First-principles data

Within scalar-relativistic r²SCAN, a single gas-phase pair of neutral H and Si atoms (lowest-energy state found, with respect to the isolated atoms) (remark: not checked against measurements) is found to have a potential energy of interaction with the atoms 0.05 Å apart of 2938.9 eV, a potential energy of interaction with the atoms 0.07 Å apart of 1894.2 eV, a potential energy of interaction with the atoms 0.1 Å apart of 1144.9 eV, a potential energy of interaction with the atoms 0.125 Å apart of 811.5 eV, a potential energy of interaction with the atoms 0.15 Å apart of 599.9 eV and a potential energy of interaction with the atoms 0.2 Å apart of 358.0 eV.
a single gas-phase pair of neutral S and Zn atoms (lowest-energy state found, with respect to the isolated atoms) was studied in scalar-relativistic r²SCAN (remark: not checked against measurements), where its potential energy of interaction with the atoms 1.8 Å apart equals -0.953 eV and its potential energy of interaction with the atoms 2 Å apart equals -1.591 eV.
a single gas-phase pair of neutral Pd and Cd atoms (lowest-energy state found, with respect to the isolated atoms) was studied in scalar-relativistic r²SCAN (remark: not checked against measurements), where its potential energy of interaction with the atoms 0.35 Å apart equals 8605.6 eV, its potential energy of interaction with the atoms 0.4 Å apart equals 5913.6 eV, its potential energy of interaction with the atoms 0.45 Å apart equals 4250.3 eV, its potential energy of interaction with the atoms 0.5 Å apart equals 3153.7 eV, its potential energy of interaction with the atoms 0.6 Å apart equals 1800.8 eV and its potential energy of interaction with the atoms 0.7 Å apart equals 1027.0 eV.
Within scalar-relativistic CCSD(T), a single gas-phase pair of neutral Zr and Sn atoms (lowest-energy state found, with respect to the isolated atoms) (remark: not checked against measurements) is found to have a potential energy of interaction with the atoms 0.4 Å apart of 5519.3 eV, a potential energy of interaction with the atoms 0.5 Å apart of 2895.8 eV, a potential energy of interaction with the atoms 0.6 Å apart of 1676.2 eV, a potential energy of interaction with the atoms 0.7 Å apart of 995.2 eV, a potential energy of interaction with the atoms 0.8 Å apart of 591.9 eV and a potential energy of interaction with the atoms 0.9 Å apart of 365.0 eV.
a single gas-phase pair of neutral Tc and Ir atoms (lowest-energy state found, with respect to the isolated atoms) was studied in scalar-relativistic r²SCAN (remark: not checked against measurements), where its potential energy of interaction with the atoms 0.8 Å apart equals 672.8 eV, its potential energy of interaction with the atoms 0.9 Å apart equals 396.3 eV and its potential energy of interaction with the atoms 1 Å apart equals 236.3 eV.
Within scalar-relativistic CCSD(T), an isolated pair of neutral C and Ru atoms (lowest electronic state found, relative to the separate atoms) (remark: not checked against measurements) is found to have a potential energy of interaction with the atoms 1 Å apart of 25.43 eV, a potential energy of interaction with the atoms 1.1 Å apart of 10.85 eV, a potential energy of interaction with the atoms 1.2 Å apart of 2.516 eV, a potential energy of interaction with the atoms 1.3 Å apart of -2.200 eV and a potential energy of interaction with the atoms 1.4 Å apart of -4.731 eV.
a single gas-phase pair of neutral Cr and Ta atoms (lowest-energy state found, with respect to the isolated atoms) was studied in scalar-relativistic LDA (remark: not checked against measurements; lacks spin-orbit coupling, which matters here), where its potential energy of interaction with the atoms 1 Å apart equals 115.1 eV, its potential energy of interaction with the atoms 1.1 Å apart equals 65.12 eV, its potential energy of interaction with the atoms 1.2 Å apart equals 35.27 eV, its potential energy of interaction with the atoms 1.3 Å apart equals 17.38 eV, its potential energy of interaction with the atoms 1.4 Å apart equals 6.930 eV and its potential energy of interaction with the atoms 1.5 Å apart equals 1.139 eV.
Within scalar-relativistic LDA, a single gas-phase pair of neutral Sc and Xe atoms (lowest-energy state found, with respect to the isolated atoms) (remark: not checked against measurements) is found to have a potential energy of interaction with the atoms 0.25 Å apart of 11433.8 eV, a potential energy of interaction with the atoms 0.3 Å apart of 7366.6 eV, a potential energy of interaction with the atoms 0.35 Å apart of 4975.9 eV, a potential energy of interaction with the atoms 0.4 Å apart of 3502.4 eV, a potential energy of interaction with the atoms 0.45 Å apart of 2550.9 eV and a potential energy of interaction with the atoms 0.5 Å apart of 1897.0 eV.
an isolated pair of neutral P and Te atoms (lowest electronic state found, relative to the separate atoms) was studied in scalar-relativistic r²SCAN (remark: not checked against measurements), where its potential energy of interaction with the atoms 0.6 Å apart equals 858.1 eV, its potential energy of interaction with the atoms 0.7 Å apart equals 518.7 eV, its potential energy of interaction with the atoms 0.8 Å apart equals 318.0 eV, its potential energy of interaction with the atoms 0.9 Å apart equals 202.6 eV, its potential energy of interaction with the atoms 1 Å apart equals 133.9 eV and its potential energy of interaction with the atoms 1.1 Å apart equals 90.63 eV.
an isolated pair of neutral Ti and Os atoms (lowest electronic state found, relative to the separate atoms) was studied in scalar-relativistic Hartree-Fock (remark: not checked against measurements), where its potential energy of interaction with the atoms 0.7 Å apart equals 672.0 eV, its potential energy of interaction with the atoms 0.8 Å apart equals 383.2 eV and its potential energy of interaction with the atoms 0.9 Å apart equals 223.7 eV.
Within scalar-relativistic PBE0, a single gas-phase pair of neutral Pt and Pb atoms (lowest-energy state found, with respect to the isolated atoms) (remark: not checked against measurements; lacks spin-orbit coupling, which matters here) is found to have a potential energy of interaction with the atoms 2 Å apart of -0.281 eV and a potential energy of interaction with the atoms 2.2 Å apart of -3.063 eV.
Within scalar-relativistic MP2, a single gas-phase pair of neutral B and Ne atoms (lowest-energy state found, with respect to the isolated atoms) (remark: not checked against measurements) is found to have a potential energy of interaction with the atoms 0.25 Å apart of 793.5 eV, a potential energy of interaction with the atoms 0.3 Å apart of 556.2 eV, a potential energy of interaction with the atoms 0.4 Å apart of 301.8 eV, a potential energy of interaction with the atoms 0.45 Å apart of 221.0 eV, a potential energy of interaction with the atoms 0.5 Å apart of 161.8 eV and a potential energy of interaction with the atoms 0.6 Å apart of 87.54 eV.
Within scalar-relativistic PBE0, an isolated pair of neutral O and V atoms (lowest electronic state found, relative to the separate atoms) (remark: not checked against measurements) is found to have a potential energy of interaction with the atoms 0.4 Å apart of 800.5 eV, a potential energy of interaction with the atoms 0.45 Å apart of 585.5 eV, a potential energy of interaction with the atoms 0.5 Å apart of 425.8 eV, a potential energy of interaction with the atoms 0.6 Å apart of 223.3 eV, a potential energy of interaction with the atoms 0.7 Å apart of 117.2 eV and a potential energy of interaction with the atoms 0.8 Å apart of 62.65 eV.
Within scalar-relativistic PBE0, a single gas-phase pair of neutral O and I atoms (lowest-energy state found, with respect to the isolated atoms) (remark: not checked against measurements) is found to have a potential energy of interaction with the atoms 1.8 Å apart of -2.490 eV.
a single gas-phase pair of neutral Ar and Ca atoms (lowest-energy state found, with respect to the isolated atoms) was studied in scalar-relativistic r²SCAN (remark: not checked against measurements), where its potential energy of interaction with the atoms 0.2 Å apart equals 7097.1 eV, its potential energy of interaction with the atoms 0.25 Å apart equals 4564.2 eV, its potential energy of interaction with the atoms 0.3 Å apart equals 3071.8 eV, its potential energy of interaction with the atoms 0.35 Å apart equals 2108.0 eV, its potential energy of interaction with the atoms 0.4 Å apart equals 1499.3 eV and its potential energy of interaction with the atoms 0.45 Å apart equals 1103.6 eV.
Within scalar-relativistic MP2, a single gas-phase pair of neutral F and Sc atoms (lowest-energy state found, with respect to the isolated atoms) (remark: not checked against measurements) is found to have a potential energy of interaction with the atoms 1.5 Å apart of -4.710 eV.
a single gas-phase pair of neutral Ni and Ru atoms (lowest-energy state found, with respect to the isolated atoms) was studied in scalar-relativistic CCSD(T) (remark: not checked against measurements), where its potential energy of interaction with the atoms 0.3 Å apart equals 7890.4 eV, its potential energy of interaction with the atoms 0.35 Å apart equals 5301.5 eV, its potential energy of interaction with the atoms 0.4 Å apart equals 3673.4 eV, its potential energy of interaction with the atoms 0.45 Å apart equals 2621.1 eV, its potential energy of interaction with the atoms 0.5 Å apart equals 1925.1 eV and its potential energy of interaction with the atoms 0.6 Å apart equals 1022.4 eV.
a single gas-phase pair of neutral Zr and Cs atoms (lowest-energy state found, with respect to the isolated atoms) was studied in scalar-relativistic MP2 (remark: not checked against measurements), where its potential energy of interaction with the atoms 3 Å apart equals -0.061 eV.
Within scalar-relativistic Hartree-Fock, a single gas-phase pair of neutral Sc and Lu atoms (lowest-energy state found, with respect to the isolated atoms) (remark: not checked against measurements) is found to have a potential energy of interaction with the atoms 0.3 Å apart of 8469.8 eV, a potential energy of interaction with the atoms 0.35 Å apart of 5637.1 eV, a potential energy of interaction with the atoms 0.4 Å apart of 3857.1 eV, a potential energy of interaction with the atoms 0.45 Å apart of 2680.4 eV, a potential energy of interaction with the atoms 0.5 Å apart of 1907.1 eV and a potential energy of interaction with the atoms 0.6 Å apart of 1039.9 eV.
a single gas-phase pair of neutral Al and Xe atoms (lowest-energy state found, with respect to the isolated atoms) was studied in scalar-relativistic MP2 (remark: not checked against measurements), where its potential energy of interaction with the atoms 0.4 Å apart equals 2443.1 eV, its potential energy of interaction with the atoms 0.45 Å apart equals 1774.2 eV, its potential energy of interaction with the atoms 0.8 Å apart equals 304.7 eV, its potential energy of interaction with the atoms 0.9 Å apart equals 197.7 eV, its potential energy of interaction with the atoms 1 Å apart equals 134.1 eV and its potential energy of interaction with the atoms 1.1 Å apart equals 94.34 eV.
a single gas-phase pair of neutral S and V atoms (lowest-energy state found, with respect to the isolated atoms) was studied in scalar-relativistic Hartree-Fock (remark: not checked against measurements), where its potential energy of interaction with the atoms 1.1 Å apart equals 46.53 eV, its potential energy of interaction with the atoms 1.2 Å apart equals 31.05 eV, its potential energy of interaction with the atoms 1.3 Å apart equals 20.72 eV, its potential energy of interaction with the atoms 1.4 Å apart equals 13.24 eV, its potential energy of interaction with the atoms 1.5 Å apart equals 8.071 eV and its potential energy of interaction with the atoms 1.6 Å apart equals 4.338 eV.
Within scalar-relativistic Hartree-Fock, a single gas-phase pair of neutral Mn and Co atoms (lowest-energy state found, with respect to the isolated atoms) (remark: not checked against measurements) is found to have a potential energy of interaction with the atoms 0.25 Å apart of 7368.2 eV, a potential energy of interaction with the atoms 0.3 Å apart of 4739.2 eV, a potential energy of interaction with the atoms 0.35 Å apart of 3221.3 eV, a potential energy of interaction with the atoms 0.4 Å apart of 2287.6 eV, a potential energy of interaction with the atoms 0.45 Å apart of 1603.3 eV and a potential energy of interaction with the atoms 0.5 Å apart of 1115.1 eV.
Within scalar-relativistic r²SCAN, a single gas-phase pair of neutral Mg and Ag atoms (lowest-energy state found, with respect to the isolated atoms) (remark: not checked against measurements) is found to have a potential energy of interaction with the atoms 1.8 Å apart of 2.252 eV, a potential energy of interaction with the atoms 2 Å apart of 0.263 eV, a potential energy of interaction with the atoms 2.2 Å apart of -0.627 eV and a potential energy of interaction with the atoms 2.4 Å apart of -0.964 eV.
Within scalar-relativistic MP2, a single gas-phase pair of neutral Ga and Os atoms (lowest-energy state found, with respect to the isolated atoms) (remark: not checked against measurements; lacks spin-orbit coupling, which matters here) is found to have a potential energy of interaction with the atoms 2.2 Å apart of -1.903 eV.
a single gas-phase pair of neutral La and W atoms (lowest-energy state found, with respect to the isolated atoms) was studied in scalar-relativistic CCSD(T) (remark: not checked against measurements; lacks spin-orbit coupling, which matters here), where its potential energy of interaction with the atoms 1.1 Å apart equals 196.1 eV, its potential energy of interaction with the atoms 1.2 Å apart equals 124.6 eV, its potential energy of interaction with the atoms 1.3 Å apart equals 78.99 eV, its potential energy of interaction with the atoms 1.4 Å apart equals 49.14 eV, its potential energy of interaction with the atoms 1.5 Å apart equals 29.65 eV and its potential energy of interaction with the atoms 1.6 Å apart equals 17.03 eV.
Within scalar-relativistic PBE0, a single gas-phase pair of neutral Kr atoms (lowest-energy state found, with respect to the isolated atoms) (remark: the same calculation in r2SCAN missed its lab check on noble gases' repulsion below 80 eV) is found to have a potential energy of interaction with the atoms 2.2 Å apart of 4.559 eV, a potential energy of interaction with the atoms 2.4 Å apart of 2.429 eV, a potential energy of interaction with the atoms 2.6 Å apart of 1.267 eV, a potential energy of interaction with the atoms 2.8 Å apart of 0.645 eV, a potential energy of interaction with the atoms 3 Å apart of 0.319 eV and a potential energy of interaction with the atoms 3.25 Å apart of 0.125 eV.
Within scalar-relativistic ωB97M-V, a single gas-phase pair of neutral He and Ta atoms (lowest-energy state found, with respect to the isolated atoms) (remark: not checked against measurements; lacks spin-orbit coupling, which matters here) is found to have a potential energy of interaction with the atoms 3.25 Å apart of 0.031 eV.
a single gas-phase pair of neutral Br and La atoms (lowest-energy state found, with respect to the isolated atoms) was studied in scalar-relativistic ωB97M-V (remark: not checked against measurements), where its potential energy of interaction with the atoms 1.3 Å apart equals 77.57 eV, its potential energy of interaction with the atoms 1.4 Å apart equals 52.67 eV, its potential energy of interaction with the atoms 1.5 Å apart equals 35.56 eV, its potential energy of interaction with the atoms 1.6 Å apart equals 23.28 eV, its potential energy of interaction with the atoms 1.8 Å apart equals 8.210 eV and its potential energy of interaction with the atoms 2 Å apart equals 0.845 eV.
a single gas-phase pair of neutral Zn and Hf atoms (lowest-energy state found, with respect to the isolated atoms) was studied in scalar-relativistic CCSD(T) (remark: not checked against measurements; lacks spin-orbit coupling, which matters here), where its potential energy of interaction with the atoms 1.6 Å apart equals 12.87 eV, its potential energy of interaction with the atoms 2.4 Å apart equals 0.138 eV and its potential energy of interaction with the atoms 2.6 Å apart equals -0.174 eV.
Within scalar-relativistic MP2, a single gas-phase pair of neutral Be and Cd atoms (lowest-energy state found, with respect to the isolated atoms) (remark: not checked against measurements) is found to have a potential energy of interaction with the atoms 0.4 Å apart of 775.7 eV, a potential energy of interaction with the atoms 0.45 Å apart of 566.3 eV, a potential energy of interaction with the atoms 0.5 Å apart of 425.9 eV, a potential energy of interaction with the atoms 0.6 Å apart of 255.7 eV, a potential energy of interaction with the atoms 0.8 Å apart of 96.01 eV and a potential energy of interaction with the atoms 0.9 Å apart of 60.10 eV.
a single gas-phase pair of neutral Mn and Pb atoms (lowest-energy state found, with respect to the isolated atoms) was studied in scalar-relativistic r²SCAN (remark: not checked against measurements; lacks spin-orbit coupling, which matters here), where its potential energy of interaction with the atoms 1.6 Å apart equals 15.57 eV, its potential energy of interaction with the atoms 1.8 Å apart equals 5.785 eV, its potential energy of interaction with the atoms 2 Å apart equals 1.236 eV, its potential energy of interaction with the atoms 2.2 Å apart equals -0.790 eV and its potential energy of interaction with the atoms 2.4 Å apart equals -1.594 eV.
Within scalar-relativistic ωB97M-V, a single gas-phase pair of neutral Sr and Ag atoms (lowest-energy state found, with respect to the isolated atoms) (remark: not checked against measurements) is found to have a potential energy of interaction with the atoms 1.3 Å apart of 54.86 eV, a potential energy of interaction with the atoms 1.4 Å apart of 36.49 eV, a potential energy of interaction with the atoms 1.5 Å apart of 24.48 eV, a potential energy of interaction with the atoms 1.6 Å apart of 16.45 eV, a potential energy of interaction with the atoms 1.8 Å apart of 7.436 eV and a potential energy of interaction with the atoms 2 Å apart of 3.217 eV.